First-principles data

With PBEsol+SOC, we obtain for BaIrSiO6 (space group P312, no. 149) a density of states within about 0.2 eV of the Fermi energy of 0.461 states/eV per atom, a maximum site-projected spin moment of 0.525 μ_B and a maximum absolute local orbital moment of 0.124 μ_B. Calculations on Mn2As (space group P4/nmm, no. 129) (+3% uniaxial strain along [100], other dimensions held) with mTASK yield a density of states within about 0.2 eV of the Fermi energy of 0.375 states/eV per atom, a degree of spin polarisation around EF of -35.88 % and a maximum site-projected spin moment of 4.357 μ_B. Measurements on unstrained Mn2As (Cu2Sb (C38) type, P4/nmm) find an ordered moment of 3.5 μB (for Mn, 298 K, B site, neutron diffraction). With AM05, we obtain for La3AlO (space group Pm-3m) (remark: doubtful) a density of states within about 0.2 eV of the Fermi energy of 0.612 states/eV per atom. Calculations on Ba2NbS2Se2 (space group I4/mmm, no. 139) with DFT (PBEsol) yield a density of states within about 0.2 eV of the Fermi energy of 0.518 states/eV per atom, a G_VRH of 30.85 GPa, a polycrystalline Young's modulus (Hill) of 79.71 GPa, a stiffness matrix element C11 of 142.4 GPa, a stiffness matrix element C12 of 40.70 GPa and a stiffness matrix element C13 of 27.88 GPa. With DFT (r2SCAN), we obtain for Hf2InC MAX phase (space group P63/mmc) (at 16 GPa) a density of states within about 0.2 eV of the Fermi energy of 0.227 states/eV per atom. With DFT (r2SCAN), we obtain for CsO3 (space group P21, no. 4) (on the lattice of RbO3) a density of states within about 0.2 eV of the Fermi energy of 0.987 states/eV per atom. Calculations on TiPdSi (space group P-62m, no. 189) with hybrid DFT (HSE06) yield a density of states within about 0.2 eV of the Fermi energy of 0.338 states/eV per atom. Calculations on Sn2Ge3C (space group Cm, no. 8) with DFT (r2SCAN) yield a density of states within about 0.2 eV of the Fermi energy of 0.046 states/eV per atom. Calculations on Ta2Ni (space group I4/mmm, no. 139) with HSE12s yield a density of states within about 0.2 eV of the Fermi energy of 0.843 states/eV per atom and a mean Fermi velocity ⟨vF⟩ of 4.208 10⁵ m/s. Calculations on ZrCdZn2 (space group F-43m) with hybrid DFT (HSE06) yield a density of states within about 0.2 eV of the Fermi energy of 0.311 states/eV per atom and a mean Fermi velocity ⟨vF⟩ of 5.806 10⁵ m/s. With r2SCAN+SOC, we obtain for VRh (space group P2/m, no. 10) (+1% biaxial strain in the (001) plane) a density of states within about 0.2 eV of the Fermi energy of 0.715 states/eV per atom, an energy relative to the unstrained structure of 3.605 meV/atom and an average in-plane stress (σxx + σyy)/2 (tensile > 0) of 4.148 GPa. With DFT (PBEsol), we obtain for TiIr2Au (space group P4/mmm, no. 123) (on the lattice of TiIr2Cu) a density of states within about 0.2 eV of the Fermi energy of 0.539 states/eV per atom, a mean Fermi velocity ⟨vF⟩ of 4.493 10⁵ m/s, a Drude plasma energy ħω_p averaged over directions of 5.038 eV, an intraband plasma energy for polarisation parallel to the basal plane of 5.242 eV, a ħω_p,c of 4.603 eV and a direction-averaged ρλ of 10.12 10⁻¹⁶ Ω m². Calculations on W7Ag (space group C2/m) with DFT (PBEsol) yield a density of states within about 0.2 eV of the Fermi energy of 0.501 states/eV per atom, a G_VRH of 118.3 GPa, a polycrystalline Young's modulus (Hill) of 313.2 GPa, a Poisson's ratio from the Hill-averaged bulk and shear moduli of 0.323, a longitudinal wave velocity of the polycrystalline aggregate of 4.973 km s⁻¹ and a polycrystalline transverse sound velocity of 2.541 km s⁻¹. With DFT-LDA, we obtain for HfInSe2 (space group R-3m) a density of states within about 0.2 eV of the Fermi energy of 0.467 states/eV per atom and a mean Fermi velocity ⟨vF⟩ of 5.510 10⁵ m/s. With TM, we obtain for Cr2MoVN4 (space group P3m1, no. 156) (+2.4% biaxial strain in the (0001) plane) a density of states within about 0.2 eV of the Fermi energy of 0.566 states/eV per atom, an energy relative to the unstrained structure of 20.40 meV/atom and an average in-plane stress (σxx + σyy)/2 (tensile > 0) of 15.32 GPa. Calculations on VFe3 (space group Pm-3m, no. 221) with DFT (r2SCAN) (remark: doubtful) yield a density of states within about 0.2 eV of the Fermi energy of 0.958 states/eV per atom, a mean Fermi velocity ⟨vF⟩ of 2.217 10⁵ m/s, a degree of spin polarisation around EF of -93.44 % and a maximum site-projected spin moment of 2.403 μ_B.